Computed values

SiH3(NiPr2) adsorbed on hydroxylated rutile SnO2(110), with 4.7 terminal OH and 4.7 bridging OH per nm², coverage 0.78 per nm², intact by r²SCAN+rVV10 (remark: at best metastable, as a reacted form is lower in r2SCAN+rVV10) → surface distortion energy 0.10 eV, molecular deformation energy on adsorption 0.04 eV, interaction energy between the deformed adsorbate and the deformed surface -0.76 eV, non-local van der Waals contribution to the adsorption energy -0.46 eV
OH-terminated amorphous SiO$_2$ (4.1 OH nm⁻²), reaction O-H* + Hf(NMe2)4 → O-Hf(NMe2)3* + HNMe2 (Hf(NMe2)4 = tetrakis(dimethylamido)hafnium) at a full inhibitor layer of dichlorodimethylsilane (bound by SiMe2Cl2 + H* → SiC2H6Cl* + HCl; 2.8 per nm²), at a gas pressure of 10 Pa, in a 1.45 nm² simulation cell by transition-state theory on rev-vdW-DF2//r²SCAN+rVV10 (remark: not checked against measurements; from a constrained structure, not a true saddle; one patch of a glass that a learned potential made; the slab has a lower form; with estimated vibrations) → Arrhenius activation energy of the reaction from the adsorbed state at 250 °C 0.29 eV, log10 of the first-order rate constant for reaction of the adsorbed species, in s⁻¹, at 250 °C 7.1, log10 of the reverse rate constant in s⁻¹ at 250 °C 7.2, log10 of the reaction probability per surface collision at 250 °C -7.2